VF4 (C2/c) by DFT-HSE06 -> calculated minimum direct band gap 3.15 eV
NaAgAs2O6 (C2/c) by r2SCAN shifted to the HSE06 gap -> refractive index n (λ → ∞) 1.78, high-frequency relative permittivity 3.17, RI at 589 nm 1.81, zero-frequency electronic birefringence Δn(0) 0.055, birefringence Δn at 589 nm 0.054, Abbe value 32
Tl2CeSb2S6 (C2/m) by r2SCAN+rVV10 -> electric field gradient (EFG) V_zz at thallium nuclei -8.19 ×10²¹ V/m², (V_xx − V_yy)/V_zz at the Tl site 0.18, electric field gradient (EFG) V_zz at antimony nuclei -1.61 ×10²¹ V/m², (V_xx − V_yy)/V_zz at the Sb site 0.39, Sb quadrupolar coupling constant C_Q (absolute value) 21.2 MHz, max. NQR freq. (Sb) 6.17 MHz
Pd3Rb2Se4 (Fddd) by r2SCAN+rVV10 shifted to the HSE06 gap -> refractive index n (λ → ∞) 2.78, high-frequency relative permittivity 7.71, RI at 589 nm 3.49, zero-frequency electronic birefringence Δn(0) 0.166, birefringence Δn at 589 nm 0.636, direct optical absorption onset E_onset at 1 μm⁻¹ 1.84 eV
lithium barium orthosilicate (P63cm) by DFT-r2SCAN -> formation energy from the elements -2.87 eV atom⁻¹
SnNaICl2 (P21/m) by r2SCAN+rVV10 -> formation energy from the elements -1.35 eV atom⁻¹
HfCuGaAl (Pmmm) by DFT-r2SCAN -> mean Hf Bader volume 14.7 Å^3, mean Cu Bader volume 16.1 Å^3, mean Ga Bader volume 18.4 Å^3, mean Al Bader volume 13.5 Å^3
Al6Cu4Ca (P-6m2) by DFT-r2SCAN -> ρλ product along the least favorable axis 23.9 ×10⁻¹⁶ Ω m²
BTe (R-3m) by r2SCAN + spin-orbit coupling -> valence-band Δ_SO 0.78 eV, spin-splitting energy ΔE (VB) 0.00 meV, coefficient α of the SOC-induced valence-band spin splitting 0.00 eV Å, CB spin splitting 0.00 meV, CB spin-splitting coefficient α 0.00 eV Å
LaNiRhSi2 (P4/nmm) by DFT-r2SCAN -> ρλ product along the least favorable axis 64.6 ×10⁻¹⁶ Ω m²
Y2CoAl (P4/mmm) by DFT-r2SCAN -> mean ε2 over 800–2500 nm (interband only, no Drude term) 24
ZrLaAsO (P4/nmm) by DFT-r2SCAN -> Zr quadrupolar coupling constant C_Q (absolute value) 30.3 MHz, max. NQR freq. (Zr) 9.10 MHz, electric field gradient (EFG) V_zz at arsenic nuclei 3.23 ×10²¹ V/m², (V_xx − V_yy)/V_zz at the As site 0.00, As quadrupolar coupling constant C_Q (absolute value) 24.3 MHz, max. NQR freq. (As) 12.1 MHz
V3O5F (P-1) by r2SCAN+U -> electron effective mass for density of states calculations 3.9 mₑ, effective DOS N_c (T = 300 K) 1.9e+20 cm^-3, gap to the next-higher conduction band in the same spin channel 0.18 eV, opposite-spin CB edge relative to the overall CB minimum 1.03 eV, hole effective mass m_p* 6.1 mₑ, m_h* (DOS) 4.0 mₑ
Ga5ZnSc2 (Pbam) by DFT-r2SCAN -> Ga 4p orbital occupancy per atom 2.2, Ga 4p-band center vs. E_F (occupied states) -3.71 eV
Pd2NbTa (Pmmm) by DFT-r2SCAN -> D(E_F) with spin-orbit interaction 0.77 per eV per atom
TlScSe2O8 (C2/m) by DFT-r2SCAN -> Se 4p orbital occupancy per atom 1.4, band center ε_4p − E_VBM of occupied Se states -5.48 eV, O 2p orbital occupancy per atom 4.9, band center ε_2p − E_VBM of occupied O states -2.30 eV